Crystal  System  Theory  Remark  Al-H separation at the saddle point for the dissociating bond [Å]  Absolute value of the transition-state imaginary frequency, frozen slab [cm⁻¹]  net adsorbate charge at the transition state from Bader analysis [e]  Zero-point energy correction to the forward activation energy [eV]
AlH(CH<sub>3</sub>)_ads → Al(CH<sub>3</sub>)_ads + H_ads on aluminum-terminated NiAl(100)  -  rev-vdW-DF2  -  2.79  494  -0.51  -0.06
reaction AlH(Cp)* → Al(Cp)* + H* on Al-terminated D023-ZrAl3(110)  -  rev-vdW-DF2  -  2.50  108  -0.67  -0.02
reaction AlH3(N(CH3)3)* → AlH2(N(CH3)3)* + H* on Al-terminated RuAl(100) precovered with 2.5 (EtCp) per nm²  1.61 nm² cell  rev-vdW-DF2  the layer rearranges into a higher form than its reference, and a lower one may exist; the search may have missed a lower arrangement of the layer  2.19  997  -1.00  -0.07
reaction AlH3(N(CH3)3)* → AlH2(N(CH3)3)* + H* on Ru(0001) precovered with 3.1 Me-amd per nm²  1.59 nm² cell, Me-amd: N,N'-dimethylacetamidinate  rev-vdW-DF2  -  2.61  420  0.79  -0.06
reaction AlH(N(CH3)2)2* → Al(N(CH3)2)2* + H* on Al/Cu-terminated θ-CuAl2(101)  -  rev-vdW-DF2  -  1.89  159  -0.27  -0.08